crystal, space group, theory, min. NN distance for Cd [Å]
ordered Mg0.5Cd0.5Cl, "C2/m, No. 12", rVV10, 3.605